Compound & System & Method & Remark & Standard redox potential (vs. SHE) [V] \\
\hline
aqueous half-reaction [Fe(OH)4]⁻ + H⁺ + e⁻ ⇌ [Fe(OH)3(H2O)]⁻ & - & r2SCAN-D4/SMD//B3LYP-D4 with no outer waters & the same calculation in ωB97M-V/SMD missed its lab check; the method's mean absolute error on like measurements is 0.26 V & -0.61 \\
aqueous half-reaction [Sb(OH)5(H2O)] + 2 H⁺ + 2 e⁻ ⇌ [Sb(OH)3] + 3 H2O & - & LC-ωPBE-D3(BJ)/SMD//B3LYP-D4 with no outer waters & the same calculation in ωB97M-V/SMD missed its lab check; the method's mean absolute error on like measurements is 0.44 V & 0.75 \\
aqueous-phase cathodic half-reaction [Ir(OH)$_{3}$(H$_{2}$O)$_{3}$]⁺ + H⁺ + e⁻ → [Ir(OH)$_{2}$(H$_{2}$O)$_{4}$]⁺ & - & r2SCAN-D4/SMD//B3LYP-D4 with no outer waters & the same calculation in ωB97M-V/SMD missed its lab check; the method's mean absolute error on like measurements is 0.26 V & 0.45 \\
aqueous half-reaction [MoOCl(OH)3(H2O)]⁻ + e⁻ ⇌ [MoCl(OH)5]²⁻ & - & PBE0-D3(BJ)/SMD//B3LYP-D4 with no outer waters and a literature proton hydration energy & the same calculation in ωB97M-V/SMD missed its lab check; the method's mean absolute error on like measurements is 0.38 V & -1.24 \\
half-reaction [Fe(C$_{6}$H$_{4}$O$_{2}$)(H$_{2}$O)$_{4}$]⁺(aq) + e⁻ → [Fe(C$_{6}$H$_{4}$O$_{2}$)(H$_{2}$O)$_{4}$](aq) & ligand, in any protonation state: catecholate & r2SCAN-D4/SMD//B3LYP-D4 with 12 explicit outer waters & the method's mean absolute error on like measurements is 0.30 V; a ligand is largely a radical, so the oxidation state is only formal & -0.23 \\
aqueous half-reaction [Sn(C2O4)(OH)2(H2O)2] + 2 H⁺ + 2 e⁻ ⇌ [Sn(C2O4)(H2O)2] + 2 H2O & ligand, in any protonation state: oxalate & PBE0-D3(BJ)/SMD//B3LYP-D4 with no outer waters & the same calculation in ωB97M-V/SMD missed its lab check; the method's mean absolute error on like measurements is 0.38 V & 0.48 \\